Crystal & Case & Functional & Remark & Shortest bond from adsorbate Si to surface Si [Å] & Longest I-Si bond length within the adsorbate [Å] & Si-H bond length within the adsorbate [Å] \\
\hline
SiHI₂ adsorbed on a silicon-terminated TaSi₂(10-12) slab precovered with 9.2 chlorine atoms per nm² & 1.53 nm² cell & rev-vdW-DF2 & the surface itself rearranges; the layer rearranges into a higher form than its reference, and a lower one may exist; the layer has a lower arrangement that the search missed; may include a further rebuilding of the surface; the layer is metastable & 2.40 & 2.47 & 1.48 \\